Simulation summary

formula & space group & system & functional & remark & result \\
\hline
Sr2Ti2O3Se3 & Cmmm & external pressure of 1.5 GPa & PET-MAD-S 1.6 (machine-learned potential) & - & volume 18.1 Å³ per atom \\
AuCuIn8 & C222 & -3% biaxial strain in the (001) plane & PBEsol & - & longest distance from Cu to its first shell of neighbours 2.726 Å; strain normal to the (001) plane 3.106 % \\
Au7Cu3 & C2 & - & revPBE & - & density of states within about 0.2 eV of the Fermi level 0.318 states/eV per atom \\
InVAs2I2 & Cm & - & SCAN & doubtful & density of states within about 0.2 eV of the Fermi level 0.180 states/eV per atom; spin polarisation near the Fermi level -36.13 % \\